Compound; System; Functional; Remark; Result
non-crystalline In–Ga–Zn oxide with [In]:[Ga]:[Zn] = 10:1:1; "In atom (bonded to 4 O; 3.43 Å from the defect) at an O vacancy (charge +2; the missing O was bonded to 2 In and 2 Zn; nearest metals Zn at 2.2 Å, In at 2.3 Å, In at 2.5 Å, Zn at 2.5 Å and In at 3.4 Å)"; HSE06 on r2SCAN geometries; "such values missed their lab check, which had only other elements; a learned potential made the glass"; nuclear quadrupole interaction constant C_Q(¹¹⁵In) -301 MHz
a-In-Zn-O (cation ratio In:Zn = 5:1); "In atom (bonded to 5 O; 3.31 Å from the defect) at an O vacancy holding two H (charge +2; as one H on metal and a hydroxyl; the missing O was bonded to 2 In and 1 Zn; nearest metals Zn at 1.8 Å, In at 2.2 Å, In at 2.5 Å, In at 3.4 Å and In at 3.4 Å)"; r2SCAN; "such values missed their lab check, which had only other elements; a learned potential made the glass; the sign means little, as η is near 1"; "nuclear quadrupole interaction constant C_Q(¹¹⁵In) -182 MHz; EFG asymmetry parameter η 0.97"
amorphous In-Ga oxide (In:Ga = 3:1); In atom (bonded to 5 O at 2.05 to 2.30 Å), defect-free, quenched sample 5; r2SCAN with semicore states; "such values missed their lab check, which had only other elements; a learned potential made the glass; the sign means little, as η is near 1"; nuclear quadrupole interaction constant C_Q(¹¹⁵In) -333 MHz
amorphous In-Ga-Zn oxide (In:Ga:Zn = 4:1:1); "In atom (bonded to 6 O; to 7 O without the defect; 2.58 Å from the defect) at an O vacancy holding one H (charge +1; as H on metal; the missing O was bonded to 3 In and 1 Zn; nearest metals In at 2.2 Å, In at 2.3 Å, Zn at 2.5 Å, In at 2.6 Å and Ga at 3.3 Å)"; r2SCAN; "such values missed their lab check, which had only other elements; a learned potential made the glass; the sign means little, as η is near 1"; "nuclear quadrupole interaction constant C_Q(¹¹⁵In) -211 MHz; EFG asymmetry parameter η 0.93"
a-In-Zn-O (cation ratio In:Zn = 2:1); "In atom (bonded to 5 O; to 6 O without the defect; 2.70 Å from the defect) at an O vacancy (charge +2; the missing O was bonded to 4 In; nearest metals In at 2.4 Å, In at 2.4 Å, In at 2.7 Å, In at 2.9 Å and Zn at 3.6 Å)"; r2SCAN; "such values missed their lab check, which had only other elements; a learned potential made the glass"; "nuclear quadrupole interaction constant C_Q(¹¹⁵In) 68 MHz; EFG asymmetry parameter η 0.69"
non-crystalline In–Ga–Zn oxide with [In]:[Ga]:[Zn] = 1:2:1; "In atom (bonded to 6 O; 3.66 Å from the defect) at interstitial H (charge +1; as a hydroxyl; nearest metals Ga at 2.3 Å, In at 2.6 Å, Ga at 2.8 Å, Ga at 2.8 Å and Ga at 2.9 Å)"; HSE06 on r2SCAN geometries; "such values missed their lab check, which had only other elements; a learned potential made the glass"; nuclear quadrupole interaction constant C_Q(¹¹⁵In) 132 MHz
amorphous In-Ga-Zn oxide (In:Ga:Zn = 2:1:2); In atom (bonded to 6 O at 2.14 to 2.41 Å), defect-free, quenched sample 6; r2SCAN with semicore states; "such values missed their lab check, which had only other elements; a learned potential made the glass"; nuclear quadrupole interaction constant C_Q(¹¹⁵In) -161 MHz
non-crystalline In–Ga–Zn oxide with [In]:[Ga]:[Zn] = 3:1:1; "In atom (bonded to 6 O; to 5 O without the defect; 3.76 Å from the defect) at interstitial H (charge -1; as H on metal; nearest metals In at 1.8 Å, In at 2.2 Å, In at 2.8 Å, Ga at 3.6 Å and In at 3.6 Å)"; LAK on r2SCAN geometries; "such values missed their lab check, which had only other elements; a learned potential made the glass; the structure isn't a minimum in HSE06; usually not the lowest form at this charge; includes a lasting rearrangement of the glass"; nuclear quadrupole interaction constant C_Q(¹¹⁵In) -143 MHz
non-crystalline In–Ga–Zn oxide with [In]:[Ga]:[Zn] = 2:3:1; "In atom (bonded to 5 O; 2.91 Å from the defect) at interstitial H (charge -1; as a hydroxyl; nearest metals Ga at 2.3 Å, Zn at 2.5 Å, Zn at 2.8 Å, Ga at 2.9 Å and In at 2.9 Å)"; LAK on r2SCAN geometries; "such values missed their lab check, which had only other elements; a learned potential made the glass; it may ionize in a larger cell; metals trap two of the electrons, and in HSE06 such forms are almost never as stable as charge +1"; nuclear quadrupole interaction constant C_Q(¹¹⁵In) 128 MHz
a-In-Ga-O (cation ratio In:Ga = 2:1); In atom (bonded to 5 O at 2.07 to 2.34 Å), defect-free, melt-quenched sample 6; r2SCAN with semicore states; "such values missed their lab check, which had only other elements; a learned potential made the glass"; nuclear quadrupole interaction constant C_Q(¹¹⁵In) -135 MHz
non-crystalline In–Ga–Zn oxide with [In]:[Ga]:[Zn] = 3:2:1; In atom (bonded to 6 O at 2.15 to 2.32 Å), defect-free, melt-quenched sample 3; r2SCAN with semicore states; "such values missed their lab check, which had only other elements; a learned potential made the glass"; nuclear quadrupole interaction constant C_Q(¹¹⁵In) -117 MHz
amorphous In2O3 (a-In2O3); "In atom (bonded to 5 O; 3.51 Å from the defect) at interstitial H (charge -1; as H on metal; nearest metals In at 1.9 Å, In at 2.1 Å, In at 2.9 Å, In at 3.3 Å and In at 3.4 Å)"; LAK on r2SCAN geometries; "such values missed their lab check, which had only other elements; a learned potential made the glass; usually not the lowest form at this charge; the sign means little, as η is near 1"; nuclear quadrupole interaction constant C_Q(¹¹⁵In) 139 MHz
non-crystalline In–Ga–Zn oxide with [In]:[Ga]:[Zn] = 5:1:3; "In atom (bonded to 6 O; 2.56 Å from the defect) at an O vacancy (charge +2; the missing O was bonded to 3 In and 1 Zn; nearest metals Zn at 2.2 Å, In at 2.4 Å, In at 2.5 Å, In at 2.6 Å and In at 3.0 Å)"; LAK on r2SCAN geometries; "such values missed their lab check, which had only other elements; a learned potential made the glass"; nuclear quadrupole interaction constant C_Q(¹¹⁵In) 179 MHz
non-crystalline In–Ga–Zn oxide with [In]:[Ga]:[Zn] = 5:1:6; "In atom (bonded to 5 O; 3.00 Å from the defect) at interstitial H (charge +1; as a hydroxyl; nearest metals Zn at 2.4 Å, Zn at 2.4 Å, In at 2.6 Å, Ga at 2.7 Å and In at 2.9 Å)"; r2SCAN; "such values missed their lab check, which had only other elements; a learned potential made the glass"; "nuclear quadrupole interaction constant C_Q(¹¹⁵In) 198 MHz; EFG asymmetry parameter η 0.71"
non-crystalline In–Ga–Zn oxide with [In]:[Ga]:[Zn] = 1:4:1; In atom (bonded to 6 O at 2.16 to 2.47 Å), defect-free, melt-quenched sample 4; r2SCAN with semicore states; "such values missed their lab check, which had only other elements; a learned potential made the glass"; nuclear quadrupole interaction constant C_Q(¹¹⁵In) 278 MHz
a-In-Zn-O (cation ratio In:Zn = 1:1); "In atom (bonded to 6 O; 3.96 Å from the defect) at interstitial H (charge -1; as H on metal; nearest metals Zn at 1.6 Å, Zn at 1.7 Å, In at 3.3 Å, Zn at 3.5 Å and In at 3.6 Å)"; HSE06 on r2SCAN geometries; "such values missed their lab check, which had only other elements; a learned potential made the glass; usually not the lowest form at this charge"; nuclear quadrupole interaction constant C_Q(¹¹⁵In) -306 MHz